DFT results

With r2SCAN+rVV10, we obtain for a vacuum-separated HfO2 (010) slab containing 6 cation planes and constructed from the non-centrosymmetric orthorhombic structure (space group Pca2_1) (polar axis along c, 2 H2O adsorbed on each surface per 26 Å² cell) (remark: not checked against measurements; sensitive to the arrangement of H; the k-mesh can miss a band edge) an ionisation energy (mean of both faces) of 7.27 eV, an electron affinity (mean of both faces) of 2.23 eV and a calculated band gap (counting any surface states) of 5.04 eV.

With HSE06 on r2SCAN+rVV10 geometries, we obtain for an M-phase (P21/c) ZrO2 (010) film with 6 layers of metal ions and vacuum on both sides (H2O adsorbed on both faces, 2 per 27 Å² on each) (remark: this method missed its lab check; sensitive to the arrangement of H; the k-mesh can miss a band edge) an ionisation energy (from the bulk band edge, face with the higher vacuum level) of 6.79 eV and an ionisation energy (from the bulk band edge, face with the lower vacuum level) of 6.24 eV.

Calculations on a slab model of the tetragonal Hf0.5Zr0.5O2 (001) surface (P42/nmc, free-standing, 2 cation layers) (indexed on a 3.6 × 3.6 × 5.2 Å cell, Hf and Zr in alternate planes, in-plane lattice relaxed, with areas as cut, bare, held to its symmetry) with HSE06 on r2SCAN+rVV10 geometries (remark: this method missed its lab check; keeps its phase only while its symmetry is held; the k-mesh can miss a band edge) yield an ionisation energy (from the bulk band edge, mean of both faces) of 8.74 eV.